First-principles data

According to r2SCAN meta-GGA, thulium gallium silicide (Tm2GaSi) [P21/m, monoclinic] has a modulus of elasticity in shear of 65 GPa and a tensile modulus of 156 GPa.
At the r²SCAN+rVV10 level, CaFe2O4-type BaDy2O4 shows a modulus of elasticity in shear of 66 GPa and a tensile modulus of 169 GPa.
According to r²SCAN+U, samarium nickel platinum oxide (Sm2NiPtO6) [P21/c, monoclinic] has a modulus of elasticity in shear of 68 GPa and a tensile modulus of 183 GPa.
According to r2SCAN meta-GGA, zirconium iron germanide (ZrFe6Ge6) [P6/mmm, hexagonal] has a modulus of elasticity in shear of 89 GPa and a tensile modulus of 222 GPa.
According to r²SCAN+rVV10, cesium tungsten selenide (Cs2WSe4) [Pnma, orthorhombic] has a modulus of elasticity in shear of 9 GPa and a tensile modulus of 22 GPa.
According to r²SCAN+rVV10, La2Ni2Te [P-6m2] has a modulus of elasticity in shear of 17 GPa and a tensile modulus of 47 GPa.
According to r2SCAN meta-GGA, Fe2CoAl [F-43m] has a modulus of elasticity in shear of 62 GPa and a tensile modulus of 165 GPa.
According to r2SCAN meta-GGA, La3Pt8Ga3 [C2/m] has a modulus of elasticity in shear of 36 GPa and a tensile modulus of 99 GPa.